Simulation summary

* m-hafnia, substitutional ruthenium impurity at the hafnium site (Ru_Hf), total magnetization (μB): 1 for q = -1, 0 for q = -2: hybrid DFT (HSE06) (remark: such barriers missed their lab check, and real ones can be far lower) ΔEb for electron capture, q = -1 (classical, from potential energy curves along the configuration coordinate) 0.15 eV, electron capture barrier from Marcus theory (initial charge state -1) 0.12 eV